TiVMo₂O₆ in R3, rhombohedral, +3.6% biaxial strain in the (0001) plane by r2SCAN meta-GGA (remark: doubtful: the cells may be in different spin or electronic states, so their differences needn't come from the stated change) → lowest optical phonon at the zone centre (negative if imaginary) 35.32 cm⁻¹
ZrPtPdIn in F-43m, cubic by HSE03 → lowest optical phonon at the zone centre (negative if imaginary) 60.43 cm⁻¹
TiAg5 in P-62m by DFT (PBEsol) → lowest optical phonon at the zone centre (negative if imaginary) 75.61 cm⁻¹, resistivity from phonons at 300 K (in the basal plane) 22.70 μΩ cm, resistivity from phonons at 300 K (along c) 26.50 μΩ cm, electron-phonon coupling constant λ 0.323, electrons' mean free path at 300 K 5.908 nm
Ti2Sn in P63/mmc by HSE06 hybrid DFT → lowest optical phonon at the zone centre (negative if imaginary) 84.77 cm⁻¹
Cu₂Ga₂Al in P-3m1, trigonal by PET-OMat-S (machine-learned potential) → lowest optical phonon at the zone centre (negative if imaginary) 87.49 cm⁻¹
Nb2Pt in I4/mcm, at 3 GPa by HSE06 hybrid DFT → lowest optical phonon at the zone centre (negative if imaginary) 97.48 cm⁻¹
In2S in Cmcm, -4.5% biaxial strain in the (001) plane by r2SCAN meta-GGA → lowest optical phonon at the zone centre (negative if imaginary) -64.76 cm⁻¹
Li7O2Cl3 in I4/mmm, on the lattice of Li7O2Br3 by DFT (PBEsol) → lowest optical phonon at the zone centre (negative if imaginary) 66.80 cm⁻¹, mean electronic relative permittivity 3.046, long-wavelength refractive index (mean over directions) 1.745, birefringence (extraordinary less ordinary index) -0.003